Simulation summary

gaseous S(NH2)2⁺, doublet, cation of: diamidosulfur / ωB97X-D3(BJ) / distance between the central S atom and a coordinating N atom 1.610 Å / ∠N–S–N 101 °
gaseous S(NH2)2 / PBE0-D3(BJ) / S-N bond distance, center to ligand 1.672 Å / intrinsic atomic orbital charge on the central S 0.43 e / QTAIM charge on the central S 0.94 e